Computed values

compound & symmetry & system & method & remark & result \\
\hline
ScAl & Pm-3m & Na on Sc's site & r²SCAN & - & Na Bader charge 0.75 e; Na magnetic moment 0 μ_B; relaxation volume ΔV$_{rel}$ 3.2 Å^3; minimum Na-Al distance 2.95 Å; minimum Na-Sc distance 3.33 Å \\
tetragonal iridium dioxide & P4$_{2}$/mnm, no. 136 & interstitial sodium diffusion & r²SCAN & - & Q$_{B}$(Na, TS) from Bader charge analysis 0.82 e; magnetic moment of Na at the transition state 0 μ_B; relaxation volume ΔV$_{rel}$ at the transition state 8.5 Å^3; minimum Na-O distance at the transition state 2.03 Å; minimum Na-Ir distance at the transition state 2.49 Å \\
hexagonal molybdenum monophosphide & P$\bar{6}$m2, no. 187 & sodium interstitial defect & r²SCAN & - & Na Bader charge 0.68 e; Na magnetic moment 0 μ_B; relaxation volume ΔV$_{rel}$ 16.7 Å^3; minimum Na-P distance 2.18 Å; minimum Na-Mo distance 2.54 Å \\
PtAl2 & Fm-3m & Na migration by the vacancy mechanism, on Al's site, paired with a vacancy of Al & r²SCAN & - & Q$_{B}$(Na, TS) from Bader charge analysis 0.78 e; magnetic moment of Na at the transition state 0 μ_B; relaxation volume ΔV$_{rel}$ at the transition state 2.7 Å^3; minimum Na-Pt distance at the transition state 2.64 Å; minimum Na-Al distance at the transition state 3.03 Å \\
hexagonal niobium diboride & P6/mmm, no. 191 & vacancy-mediated migration of sodium, replacing niobium, with a niobium-site vacancy as its partner & r²SCAN & - & Bader charge of Na in the lowest-energy configuration 0.79 e; local magnetic moment on Na in the most stable configuration 0 μ_B; ΔV$_{rel}$ (ground state) -4.1 Å^3; d$_{min}$(Na-B) in the lowest-energy configuration 2.44 Å; d$_{min}$(Na-Nb) in the lowest-energy configuration 3.10 Å \\
W-site Na in amorphous W$_{64}$B$_{20}$N$_{16}$ & - & arithmetic mean over sites & r²SCAN & a learned potential made the glass & net Bader charge of Na 0.76 e; Na Bader volume 6.2 Å^3; atomic magnetic moment of Na 0 μ_B; shortest interatomic distance from Na 2.19 Å \\
trigonal tantalum heminitride & P$\bar{3}$1m, no. 162 & sodium interstitial defect & r²SCAN & - & Na Bader charge 0.65 e; Na magnetic moment 0 μ_B; relaxation volume ΔV$_{rel}$ 12.6 Å^3; minimum Na-Ta distance 2.31 Å; minimum Na-N distance 2.38 Å \\
interstitial Na in amorphous Ni$_{60}$Nb$_{40}$ & - & largest interstitial voids as initial sites, relaxed, arithmetic mean over sites & r²SCAN & a learned potential made the glass & atoms-in-molecules (AIM) charge on Na at the saddle of the easiest diffusion jump 0.71 e; QTAIM atomic volume of Na at the saddle point of the hop with the smallest migration barrier 6.6 Å^3; magnetic moment of Na at the saddle point of the lowest-barrier hop 0 μ_B; first-neighbor distance of Na at the saddle of the hop with the lowest activation energy 2.30 Å \\